Calculations on WAl$_{6}$O$_{12}$ [R-3] with r²SCAN yield an elastic bulk modulus of 258 GPa, a shear modulus of elasticity of 170 GPa and an E of 417 GPa.